Simulation summary

1. F on O's site in amorphous InGaZnO4 of low density (4.75 g/cm³), at an O site originally bonded to Ga at 1.88 Å, Zn at 2.01 Å, In at 2.26 Å, In at 2.45 Å: DD-PBE0 (remark: a learned potential made the glass; not checked against measurements; one site in one model) energy of the oxygen vacancy filling reaction with half a molecule of F$_2$ (defect charge 0 unfilled and +1 filled, Fermi level at the conduction band minimum, negative if favoured) -4.19 eV, energy of the oxygen vacancy filling reaction with half a molecule of F$_2$ (defect charge +2 unfilled and +1 filled, Fermi level at the conduction band minimum, negative if favoured) -5.59 eV
2. alpha-quartz SiO2 (P3221), interstitial H next to interstitial H, charge -1, spin 1/2, about C2 symmetry, nucleus: O with 2 Si at 1.58 to 1.69 Å, 2.61 Å from the atom with the most spin, mean of 2 alike: HSE (remark: this charge is never the stable one) p-projected spin magnetization within the atom's PAW sphere 0.015 electrons